Computed values

- U3Fe2PtGa3 in P-6: LDA (remark: doubtful) excess enthalpy over a mechanical mixture of P-62m UPtGa and P-62m UFeGa -2.781 meV atom⁻¹